Simulation summary

CaYPt2 [P4/mmm] (+0.75% uniaxial strain along [001]) was studied in DFT-HSE06 (remark: doubtful), where its average electron speed at the Fermi level equals 6.591 10⁵ m/s.